Simulation summary

compound & space group & system & method & remark & Te 3d binding energy minus that of tellurium substituting for arsenic in charge state +1 [eV] \\
\hline
zinc-blende GaAs & F-43m & B on Ga's site next to Te on As's site, charge +1, atom: Te with 1 B at 2.39 Å and 3 Ga at 2.72 Å, part of the defect & PBEsol ΔSCF on r2SCAN geometries & such values missed their lab check, which had only other elements; one k-point can split like atoms by about 0.3 eV & 0.18 \\